At the PET-OMAD-S (machine-learned potential) level, Al5NP4 [Imm2, No. 44] (-0.8% uniaxial strain along [010]) shows an average volume per atom of 18 Å³/atom.
At the PBE+D3(BJ) level, Ta2SSe3 [R3m, No. 160] shows a formation energy of -0.9 eV/atom.